Computed values

DFT (r2SCAN) run on Pb3SnSeTe3 (Pmm2, #25) finished: cell length a = 4.513 angstrom, unit cell dimension b = 6.432 angstrom, lattice constant c = 9.213 angstrom
DFT (r2SCAN) run on KNa2Cu3P2 (R-3m, #166), zinc substituting for copper, on 1 of 12 sublattice sites finished: cell length a = 5.276 angstrom, lattice constant c = 19.43 angstrom, average bond length at the dopant site (2 nearest neighbors) = 2.285 angstrom, change in cell volume per atom = 0.167 %
DFT (r2SCAN) run on MgMn2F6 (R-3, #148) finished: cell length a = 5.566 angstrom, lattice constant c = 15.03 angstrom, density ρ = 3.067 g/cm³, average nearest-neighbour interatomic distance = 1.997 angstrom, minimum atomic pair distance r_min = 1.985 angstrom
DFT (r2SCAN) run on Pt2NiAl3 (P-4m2, #115), iron substituting for aluminum (site 1 of 3), on 1 of 12 sublattice sites finished: cell length a = 4.067 angstrom, lattice constant c = 5.966 angstrom, average bond length at the dopant site (4 nearest neighbors) = 2.526 angstrom, change in cell volume per atom = -0.063 %